Compound & Space group & Method & Reflectance dip wavelength [nm] & Reflectance at the local minimum of the reflection spectrum [%] \\
\hline
antiperovskite Er$_3$AlC & - & r2SCAN & 670 & 41 \\
Ti2PtCu2AuZn2 & P-4m2 & r2SCAN & 440 & 40 \\
indium selenide (In$_3$Se$_2$) & Fdd2 & r2SCAN+rVV10 & 490 & 48 \\
Sr2CaPt4In3 & P-4m2 & r2SCAN & 450 & 38 \\
Cu2Ag2Zn3 & C2/m & r2SCAN & 440 & 55 \\
magnesium scandium sulfide (MgSc$_2$S$_3$) & P-3m1 & r2SCAN & 420 & 7 \\
yttrium iron germanide (YFeGe) & I4/mmm & r2SCAN & 430 & 38 \\
palladium zirconium sulfide (PdZr$_3$S$_6$) & R-3 & r2SCAN & 600 & 26 \\